First-principles data

formula; space group; case; method; remark; result
a-InGaZnO (In:Ga:Zn = 1:3:2); -; "O atom (bonded to 1 In, 1 Ga and 2 Zn; 3.06 Å from the defect) at interstitial H (charge -1; as H on metal; nearest metals Ga at 1.5 Å, Zn at 2.6 Å, Ga at 3.0 Å, Ga at 3.0 Å and Ga at 3.1 Å)"; r2SCAN meta-GGA; "not checked against measurements; a learned potential made the glass; usually not the lowest form at this charge; without the cell's charged background, about 0.2 eV higher per unit of positive charge; with the core hole its sign may differ"; "initial-state oxygen 1s core-electron binding energy minus its mean value in the film without defects -0.41 eV; change in the atom's initial-state O 1s binding energy on introducing the defect -0.20 eV"
chlorinated monoclinic HfO2(-111), with 2.3 terminal Cl and 6.9 bridging Cl per nm²; -; butanethiol adsorbed, 1.31 nm² cell; transition-state theory on HSE06-D3(BJ)//r²SCAN+rVV10; "not checked against measurements; includes the strain of a crowded layer"; "Ea(molecular desorption, 250 °C) in the Arrhenius rate law 0.54 eV; log10 of the rate constant for non-dissociative desorption in s⁻¹ at 150 °C 10.5; log10 of the rate constant for non-dissociative desorption in s⁻¹ at 250 °C 11.7; log10 of the rate constant for non-dissociative desorption in s⁻¹ at 350 °C 12.5; log10 of the rate constant for non-dissociative desorption in s⁻¹ at 450 °C 13.1"
the reaction Ta(NH2)Cl3* → Ta(NH)Cl3* + H* on N-terminated ε-TaN(10-11); -; -; harmonic transition-state theory on r²SCAN+rVV10//rev-vdW-DF2; "the same calculation in rev-vdW-DF2 missed its lab check on barriers; the saddle is mainly another motion than the bond's breaking; further bonds break past the saddle"; "log₁₀ of the forward rate constant kf (s⁻¹) at 200 °C 3.1; log₁₀ of the forward rate constant kf (s⁻¹) at 300 °C 4.8; log₁₀ of the forward rate constant kf (s⁻¹) at 400 °C 6.0; log10 kb (s⁻¹ per site, unit coverages) at 300 °C -5.6"
an adlayer of atomic F on Al-terminated RuAl(100); -; 1.07 nm² cell; optB88-vdW//rev-vdW-DF2; "not checked against measurements; the surface itself rearranges"; "average formation energy per adsorbate with respect to F2 gas, 11.2 adsorbates/nm² -4.41 eV; average formation energy per adsorbate with respect to F2 gas, 13.0 adsorbates/nm² -4.35 eV; average formation energy per adsorbate with respect to F2 gas, 14.9 adsorbates/nm² -4.27 eV"
the reaction CHCC* → CH* + C2* on Al-terminated θ-CuAl2(001); -; -; harmonic transition-state theory on RPBE//rev-vdW-DF2; -; log10 kb (s⁻¹ per site, unit coverages) at 300 °C 0.3
(2×1)-reconstructed Si(100) surface with each dimer capped by one OH and one H and all OH on the same side of the row; -; band of the symmetric C-H stretch of CH3 bonded to N (3 modes per cell) at the reacting site after the step O-H* + Hf(NEtMe)4 → O-Hf(NEtMe)3* + HNEtMe, supercell cross-section 1.2 nm²; rev-vdW-DF2; the product may have lower forms; ω_harm (intensity-weighted mean) 2861 cm⁻¹
amorphous SiO2 with a surface OH density of 4.1 nm⁻²; -; "band of the antisymmetric deformation of CH3 bonded to C (mixed with the scissor of CH2 bonded to C and N; 4 modes per cell) at the reacting site after the step O-H* + O-Hf(NEtMe)3* → (O)2Hf(NEtMe)2* + HNEtMe (earlier: Hf(NEtMe)4 binds at O-H and loses NEtMe as HNEtMe), supercell cross-section 1.5 nm²"; rev-vdW-DF2; "not checked against measurements; one small patch, and a learned potential made the glass; the product may have lower forms"; surface-normal component of the infrared intensity per cell 4.8 km/mol
reaction Ti(N(CH3)2)3* → Ti(N(CH3)2)2* + N(CH3)2* on N/Ti-terminated TiN(100); -; -; rev-vdW-DF2; this method missed its lab check; forward activation barrier from the adsorbed reactant 1.60 eV
abstraction reaction SiCl4 + SiH3 → SiCl3 + SiH3Cl in the gas phase; -; -; ωB97M-V//ωB97X-D3(BJ); -; "Eckart tunnelling correction κ for the highest-energy TS at 100 °C 1.1; Eckart tunnelling correction κ for the highest-energy TS at 200 °C 1.1; Eckart tunnelling correction κ for the highest-energy TS at 300 °C 1.1; Eckart tunnelling correction κ for the highest-energy TS at 400 °C 1"
the gas-phase dissociative electron attachment e⁻ + RuClBr2 → RuClBr⁻ + Br; -; -; PBE0-D3(BJ)//ωB97X-D3(BJ); not checked against measurements; 0 K thermochemical limit for the reaction -0.52 eV
a 6-atom Mo cluster on monolayer 1T-PtSe2; -; lowest form found, unreacted with the surface; GGA-PBEsol; "the same calculation in r2SCAN+rVV10 missed its lab check; a larger cell may hold a lower, longer shape; rests on an intact structure that is metastable against reacting with the surface; a cluster reacted with the surface in this method; the flat form isn't level"; "E/atom above the bulk metal 2.35 eV; cohesive energy per atom of the adsorbed cluster, including its bonding to the surface, vs. free atoms (positive = bound) 4.77 eV; binding energy relative to separate adsorbed clusters of 4 and 2 atoms (positive if bound) 4.85 eV; binding energy relative to separate adsorbed clusters of 3 and 3 atoms (positive if bound) 4.41 eV"
interstitial Rh atom in fluorinated silicate glass (SiOF) containing 7% F; -; charge state q = +3, electron chemical potential at midgap, average over the cells' most stable sites; r2SCAN meta-GGA; "not checked against measurements; the glass is a bond-switching model"; "formation energy with μ_Rh = E(bulk Rh) 11.33 eV; dissolution energy with respect to a free Rh atom 5.92 eV"
a-Si3N4 with 4.3 NH2/nm² and 4.3 NH/nm²; -; "reaction C5H7O2* + H* → Hacac at a full inhibitor layer of acetylacetone (enol) (bound by Hacac + NH2* → C5H7O2* + NH3; 3.4 per nm²), simulation cell cross-section 1.16 nm²"; HSE06-D3(BJ)//r²SCAN+rVV10; "r2SCAN+rVV10 missed its lab check on layers' densities and losses; its edge-sharing tetrahedra may be unusually reactive; one patch of a glass that a learned potential made; the product isn't quite the equation's; the slab has a lower form"; ΔE_rxn to the separated products 3.68 eV
aqueous GeCl(OH)2-OGeH3 + HCl reaction (Ge–O cleavage, GeO2 cluster model); -; microsolvated by 3 additional H2O, c(preassociated etchant) = 1 mol/L, associative path; ωB97M-V/SMD//B3LYP-D4; this method missed its lab check; "activation free energy at 25 °C (largest rise from the reactants or any earlier minimum) 32.4 kJ/mol; log10(k_Eyring/s⁻¹) per bond at 25 °C with 1 mol/L pre-associated etchant 7.1"
gaseous MgCl(NEt2); -; -; PBE0-D3(BJ); -; "dipole moment of the molecule, μ 2.68 D; highest occupied molecular orbital eigenvalue, ε_HOMO -5.73 eV; calculated energy difference between the LUMO and the HOMO 4.76 eV; E_ZPE 363.7 kJ/mol; S⦵(298 K) 410 J/(mol K); harmonic frequency of the mode with the highest IR intensity 2940 cm⁻¹"
zinc-blende gallium arsenide; -; phosphorus incorporated on the gallium sublattice (P_{Ga}), uncharged defects at 1E20/cm3, 300 K, relaxation-time approx.; HSE06 (partly with r²SCAN force constants) + T-matrix and Boltzmann transport; "the same calculation in r2SCAN missed its lab check; from a small supercell, whose images affect the defect strongly; the force constants are rough"; "ν at 50% cumulative κL 2.6 THz; phonon mean free path at 50% cumulative thermal conductivity 55 nm"
Mo_5 cluster adsorbed on W(110); -; most stable structure located, not reacted with the substrate; GGA-PBEsol; the same calculation in r2SCAN+rVV10 missed its lab check; "per-atom dissociation energy of the supported cluster into isolated adatoms 0.36 eV; energy cost of splitting off one atom as an isolated adatom 0.36 eV; E/atom above the bulk metal 0.54 eV; cohesive energy per atom of the adsorbed cluster, including its bonding to the surface, vs. free atoms (positive = bound) 6.58 eV; binding energy relative to separate adsorbed clusters of 3 and 2 atoms (positive if bound) 0.85 eV"
rupture of the Si–Br bond in SiH3-Br by hydrolysis in aqueous medium with HF as promoter; -; explicit solvation by 3 further H2O, 1 mol dm⁻³ etchant, associative mechanism as an alternative to the lowest route found; DLPNO-CCSD(T)/CBS//B3LYP-D4 plus ωB97M-V/SMD solvation; this method missed its lab check; activation free energy at 25 °C (largest rise from the reactants or any earlier minimum) 36.6 kJ/mol
acetone adsorbed on bare anatase TiO2(101); -; not dissociated, surface concentration 0.86E14 cm-2; r²SCAN+rVV10; -; binding energy to the surface (negative if bound) -1.19 eV
AlCu; C2/m; (110) slab, outer planes as cut: Al/Cu/Al/Al at depths of 0.0/0.4/0.8/1.3 Å, axes: 12.1 × 4.1 × 6.9 Å; optB88-vdW//rev-vdW-DF2; "not checked against measurements; the surface reconstructs far from this termination"; surface formation energy (at mid-range chemical potentials) 1.43 J m⁻²
first transition state in the aqueous cleavage of the Ge-O bond of GeH(GeH3)2-OH (a cluster model of germanium) by HF2⁻; -; "3 further explicit waters, etchant at 1 mol/L, associative path; at this point: Ge-F forms and 2 H transfers"; B3LYP-D4/C-PCM; -; "d(Ge–O) for the bond to the leaving group 1.895 Å; magnitude of the imaginary frequency ν‡ 397 cm⁻¹; r(Ge–F, forming) 2.629 Å; ∠(incoming group···central atom–leaving group) 169 degrees"
InSb (indium antimonide); F-43m; 1/2[1-10](111) slip, glide-set plane; r2SCAN meta-GGA; not checked against measurements; "unstable stacking energy, atoms relaxed laterally as well as along the fault normal 911 mJ/m²; position of the unstable stacking fault as a fraction of the slip vector (normal and lateral relaxation) 0.25"
monoclinic ZrO2; P21/c; Ti on Zr's site, charge +2, spin 1, about C1 symmetry, nucleus: O with 1 Ti at 2.11 Å and 2 Zr at 2.27 to 2.33 Å, with the most spin; r²SCAN on HSE06 geometries; "a lower, rearranged state exists; in a test radical the isotropic part was over 25% off the all-electron value"; "isotropic ¹⁷O hyperfine constant A_iso -45.7 MHz; uniaxial hyperfine constant b of the oxygen-17 nucleus (A∥ = a + 2b) -57.2 MHz"
reaction Ni(iPr-amd)2* → Ni(iPr-amd)* + iPr-amd* on Ni/Si-terminated NiSi(111) precovered with 2.6 H per nm²; -; 1.54 nm² cell, iPr-amd: N,N'-diisopropylacetamidinate; r²SCAN+rVV10//rev-vdW-DF2; "the same calculation in rev-vdW-DF2 missed its lab check on clean surfaces' barriers; the layer rearranges into a higher form than its reference, and a lower one may exist"; "ETS − E(gas-phase reactant) -3.67 eV; coverage-induced shift of the transition-state energy from its clean-surface value, both relative to the gas phase -0.75 eV"